Computed values

With hybrid DFT (HSE06), we obtain for SnGe3O8 (Immm) a complexity factor of the electrons in HSE06 of 1, an electron mass in HSE06, in the lightest direction of 0.23 mₑ, an electron mass in HSE06, in the heaviest direction of 0.31 mₑ, an assured complexity factor of the electrons in HSE06 of 1, an assured density-of-states mass of the electrons in HSE06 of 0.26 mₑ and a least vertical distance from the electrons' band to the next, near its edge, in HSE06, up to 5 eV of 3.11 eV.

Calculations on orthorhombic LaInO3 (Pnma) with hybrid DFT (HSE06) yield a complexity factor of the electrons in HSE06 of 1, an electron mass in HSE06, in the lightest direction of 0.40 mₑ, an electron mass in HSE06, in the heaviest direction of 0.48 mₑ, a least vertical distance from the electrons' band to the next, near its edge, in HSE06 of 2.14 eV, an assured complexity factor of the electrons in HSE06 of 1 and an assured density-of-states mass of the electrons in HSE06 of 0.44 mₑ.

Calculations on olivine-type Cd2GeO4 (Pnma) with hybrid DFT (HSE06) yield a complexity factor of the electrons in HSE06 of 1, an electron mass in HSE06, in the lightest direction of 0.27 mₑ, an electron mass in HSE06, in the heaviest direction of 0.30 mₑ, a least vertical distance from the electrons' band to the next, near its edge, in HSE06 of 1.8 eV, an assured complexity factor of the electrons in HSE06 of 1 and an assured density-of-states mass of the electrons in HSE06 of 0.28 mₑ.

With hybrid DFT (HSE06), we obtain for La2CrO6 (C2/c) a complexity factor of the electrons in HSE06 of 1.9, an electron mass in HSE06, in the lightest direction of 2.14 mₑ, an electron mass in HSE06, in the heaviest direction of 19.12 mₑ, a least vertical distance from the electrons' band to the next, near its edge, in HSE06 of 0.00 eV, an assured complexity factor of the electrons in HSE06 of 1.7 and an assured density-of-states mass of the electrons in HSE06 of 4.34 mₑ.